## Ca2Pd3 in R-3m, spin-orbit: if heavy
r2SCAN results
r2SCAN logarithmically averaged phonon energy ħω_log, with the spin-orbit coupling correction if any: 8.7 meV
λ⟨ω²⟩ (r2SCAN, with any SOC correction): 40 meV²